| crystal | space group | system | theory | remark | result |
|---|---|---|---|---|---|
| Mo(110), with half a layer of O in threefold hollows (2×1) | - | C atom (bonded to 3 H and C; one of 4 alike) of intact adsorbed SiH3(NiPr2), coverage 0.89 per nm² | r²SCAN on r²SCAN+rVV10 geometries | at best metastable, as a reacted form is lower; the hole is probably overscreened in this small cell | Bader charge of C with the core hole (hole charge included) -1.10 e; adsorbate's uptake of Bader electrons in response to core ionisation (overstates the charge transfer) 0.28 |
| monoclinic InGaZnO4 | P2/m, no. 10 | Zn_i defect, Ga and Zn ordered in rows, charge +2, on the In site with 6 O at 2.17 to 2.23 Å, atom: Zn with 4 O at 1.93 to 1.94 Å, 1 In at 2.47 Å, 2 Zn at 2.67 Å and 1 Ga at 2.71 Å, part of the defect | PBEsol ΔSCF on r²SCAN geometries | such values missed their lab check, which had only other elements; metastable, as the same atoms form a lower defect | Zn 2p binding energy shift with respect to the pristine bulk 1.35 eV |
| regular Zn-O bond near the a-HfO2/a-In3GaZn2O8 interface | - | 0.9 Å into the amorphous HfO2 from interface 1, total charge 0, reaction: among the atoms of Zn-O + HF, a step that breaks O-H and Hf-O and forms Zn-O, O-Hf and O-H | RPBE | one path at one site in one model; not checked against measurements | reaction energy, ΔE -0.52 eV |
| interstitial H near the interface of amorphous HfO2 on monolayer WSe2 | - | 0.4 Å into the monolayer WSe2 from interface 1, bonded to 1 O at charge +1, bonded to 1 Hf at charge -1 | r²SCAN+rVV10 | one site in one model; its depth differs with its charge; the same calculation in HSE06 missed its lab check | effective Hubbard correlation energy U of the defect at charge 0 -2.56 eV |
| missing O atom at the (010) 180° domain wall of ferroelectric orthorhombic HfO2 (space group Pca2₁) | - | tetragonal motif maintained across the boundary, polar layers not offset, defect with charge +2 at (0.25, 0.75, 0.25) in the paraelectric parent cell, O site in 3-fold coordination, 53 Å² of boundary per defect | PBEsol on r²SCAN+rVV10 geometries | not checked against measurements; the wall slides freely from some places; the wall is held partway through a step, so it depends on the defects' spacing; uncorrected for its images' field, which can attract the wall | binding energy between defect and domain wall, E_b > 0 for attraction 0.526 eV |
| the gas-phase dissociation 1,3,5-C6H3F3 → C6H3F2 (SMILES Fc1c[c]cc(F)c1) + F | - | parent molecule: 1,3,5-trifluorobenzene | r²SCAN-D4//ωB97X-D3(BJ) | not checked against measurements | bond dissociation energy (BDE) at 0 K 5.28 eV |
| SiCl2F on the Si-terminated IrSi(011) surface (axes b < a < c) | - | - | rev-vdW-DF2 | some starts fell apart, so it may be short-lived | Bader charge on the adsorbate (net) 0.12 e; ΔΦ upon adsorption (1 adsorbate per 1.57 nm²) 0.11 eV; highest-frequency harmonic mode of the adsorbate 837 cm⁻¹ |
| gaseous ClCN | - | name: cyanogen chloride | PBE0-D3(BJ)//ωB97X-D3(BJ) | - | vertical ionization potential 12.27 eV; adiabatic ionisation potential (AIP) 12.04 eV |
| gaseous Ru(allyl) | - | name: (allyl)ruthenium | PBE0-D3(BJ)//ωB97X-D3(BJ) | not checked against measurements; a ground state's spin is unsure; lacks the spin-orbit correction; not a one-electron transition, so may not be a spectrum's first strong band | VDE of the anion 0.37 eV |
| HCl adsorbed on bare Rh(111) | - | coverage 1.01 per nm², intact | r²SCAN+rVV10 | at best metastable, as a reacted form is lower in r2SCAN+rVV10 | shortest Cl-Rh bond length between adsorbate and surface 2.52 Å; largest Cl-H bond length change, adsorbed minus free molecule 0.017 Å |
| the aqueous cleavage of the Si-N bond of Si(NH2)-NH at a corner of the cage Si4(NH)6, whose other corners bear H (a cluster model of silicon nitride) by HF with H3O⁺ | - | 3 further explicit waters, etchant at 1 mol/L, its parts already together, an alternative to the lowest path found, associative path | ωB97M-V/C-PCM//B3LYP-D4 | this method missed its lab check; ωB97M-V's Si-N barriers are far below those from measured etch rates | ΔG‡ at 25 °C (maximum rise in G from the reactants or any prior minimum) 29.7 kJ mol⁻¹ |
| interstitial O near the interface of amorphous Al2O3 on amorphous InGaZn4O7 | - | 2.5 Å into the amorphous InGaZn4O7 from interface 2, bonded to 3 In at charge 0, bonded to 3 In at charge -2 | DFT-HSE06 | one site in one model | spin-only total magnetic moment of the supercell, charge state -1 1 Bohr magnetons; O–In bond length, the shortest bond of the O atom, in charge state -1 2.07 Å; partial charge of the oxygen atom from intrinsic atomic orbitals, charge state -1 -0.84 e; Hirshfeld spin population of the most spin-polarized atom, O, charge state -1 0.48 Bohr magnetons |